La3Sn2O (Pnma)
functional: r²SCAN
modulus of rigidity: 25.7 GPa
elastic modulus: 66.2 GPa
Poisson's coefficient ν: 0.29
density: 6.01 g cm⁻³
bulk modulus: 52.3 GPa
universal anisotropic index: 0.43